DFT results

Formula, Case, Theory, Remark, Cu-Br distance at the transition state (a bond that the reaction forms) [Å], O-H distance at the transition state (a bond that the reaction forms) [Å], Br-H distance at the transition state (a bond that the reaction breaks) [Å], "O-Cu distance at the transition state (a bond that the reaction breaks, shortest of 3) [Å]", "O-Cu distance at the transition state (a bond that the reaction breaks, longest of 3) [Å]"
clean Cu2O(111), "etch step *Cu + *OH + HBr(g) → *Cu-Br + H2O(g) (HBr turning OH into H2O; once the site has reacted with 1 HBr), 1.24 nm² surface cell", r²SCAN+rVV10, "the saddle covers only a later part of the step; the surface is metastable, as it has a lower form", 2.35, 2.11, 1.45, 1.86, 2.02